Calculated properties

## hexagonal Y3AgAl3Ge2 in P-62m, no. 189
GGA-PBEsol results
phonon-limited resistivity at 300 K: 55.5 μΩ cm

## orthorhombic MoAgNi2 in Pmm2, no. 25, on the lattice of MoRuNi2
r²SCAN results
phonon-limited resistivity at 300 K: 68.2 μΩ cm

## tetragonal ZnCo3Al2 in P4/mmm, no. 123
r²SCAN results
phonon-limited resistivity at 300 K: 4.5 μΩ cm

## orthorhombic MgTaPt2 in Pmm2, no. 25
GGA-PBEsol results
phonon-limited resistivity at 300 K: 21.7 μΩ cm

## CaIrZn in Imma
GGA-PBEsol results
phonon-limited resistivity at 300 K: 59.4 μΩ cm

## orthorhombic RuIr3 in Cmmm, no. 65
GGA-PBEsol results
phonon-limited resistivity at 300 K: 5.4 μΩ cm

## rhombohedral TaZrC2 in R3m, no. 160
r²SCAN results
phonon-limited resistivity at 300 K: 63.1 μΩ cm

## ZrAgAl in I4mm
r²SCAN results
phonon-limited resistivity at 300 K: 15.8 μΩ cm

## tetragonal RuCoNiAl3 in P4mm, no. 99, -2% biaxial strain in the (001) plane
r²SCAN results
phonon-limited resistivity at 300 K: 8.8 μΩ cm

## cubic PdGaAl in F-43m, no. 216
r²SCAN results
remark: doubtful: two programs disagree under PBEsol
phonon-limited resistivity at 300 K: 8.3 μΩ cm

## hexagonal LaZrCu2Ga2 in P-6m2, no. 187
r²SCAN results
phonon-limited resistivity at 300 K: 175.1 μΩ cm

## tetragonal PdAuAg in I4mm, no. 107
r²SCAN results
phonon-limited resistivity at 300 K: 2.5 μΩ cm

## V4Nb in R-3m
r²SCAN results
remark: doubtful
phonon-limited resistivity at 300 K: 55.4 μΩ cm

## hexagonal TiTaAlC in P-6m2, no. 187
GGA-PBEsol results
phonon-limited resistivity at 300 K: 20.1 μΩ cm

## orthorhombic Ta2ZrC3 in Immm, no. 71
GGA-PBEsol results
phonon-limited resistivity at 300 K: 15.9 μΩ cm

## cubic Ba4Cu in Pm-3m, no. 221
GGA-PBEsol results
remark: doubtful
phonon-limited resistivity at 300 K: 76.2 μΩ cm